Within r2SCAN+rVV10, the reaction Cu* + Cl* + Hhfac(g) → Cu(hfac)* + HCl(g) at a top Cu atom (originally bonded to 3 Cl) on CuCl(110) facet (1.60 nm² cell) (remark: not checked against measurements; the whole slab distorted, so it may not be the real surface) is found to have a reaction energy of ligand uptake of 0.42 eV.
Within RPBE, a single carbon atom on the (110) face of vanadium (remark: not checked against measurements; the program warned about an electronic state; the slab's magnetism may be an artefact) is found to have an adsorption energy relative to the free atom (negative = bound) of -8.271 eV.